HSE06 on r²SCAN+rVV10 geometries gives a 5-layer stack of WS2 in AbA BcB CbC BcB AbA stacking (sites lettered from the bottom, anions in capitals) (remark: not checked against measurements) a CBM energy at the K point referenced to the top-surface vacuum level of -3.800 eV, a layer 1 character of the conduction-band minimum (bottom layer = 1) of 50 %, a layer 2 character of the conduction-band minimum (bottom layer = 1) of 0.00 %, a layer 3 character of the conduction-band minimum (bottom layer = 1) of 0.00 %, a layer 4 character of the conduction-band minimum (bottom layer = 1) of 0.00 % and a layer 5 character of the conduction-band minimum (bottom layer = 1) of 50 %.

HSE06 on r²SCAN+rVV10 geometries predicts that a 5-layer stack of BN in Ab Ca Bc Cb Bc stacking (site letters run upward through the stack, cations lowercase and anions uppercase) (remark: not checked against measurements) has a conduction band minimum at M relative to the top vacuum level of -1.087 eV, a layer 1 character of the conduction-band minimum (bottom layer = 1) of 27 %, a layer 2 character of the conduction-band minimum (bottom layer = 1) of 33 %, a layer 3 character of the conduction-band minimum (bottom layer = 1) of 26 %, a layer 4 character of the conduction-band minimum (bottom layer = 1) of 12 % and a layer 5 character of the conduction-band minimum (bottom layer = 1) of 2 %.

rev-vdW-DF2 with spin-orbit coupling gives a 5-layer stack of MoS2 in AbA CaC AcA CaC AcA stacking (site letters run upward through the stack, cations lowercase and anions uppercase) (remark: not checked against measurements) a CB edge position (0.53 of the way from the zone centre to K) vs. top vacuum level of -4.610 eV, a layer 1 character of the conduction-band minimum (bottom layer = 1) of 5 %, a layer 2 character of the conduction-band minimum (bottom layer = 1) of 23 %, a layer 3 character of the conduction-band minimum (bottom layer = 1) of 31 %, a layer 4 character of the conduction-band minimum (bottom layer = 1) of 31 % and a layer 5 character of the conduction-band minimum (bottom layer = 1) of 10 %.

HSE06 on r²SCAN+rVV10 geometries predicts that a 5-layer stack of WSe2 in AbA BcB CbC AcA CbC stacking (site letters run upward through the stack, cations lowercase and anions uppercase) (remark: not checked against measurements) has a CB edge position (0.53 of the way from the zone centre to K) vs. top vacuum level of -3.620 eV, a layer 1 character of the conduction-band minimum (bottom layer = 1) of 9 %, a layer 2 character of the conduction-band minimum (bottom layer = 1) of 24 %, a layer 3 character of the conduction-band minimum (bottom layer = 1) of 32 %, a layer 4 character of the conduction-band minimum (bottom layer = 1) of 27 % and a layer 5 character of the conduction-band minimum (bottom layer = 1) of 8 %.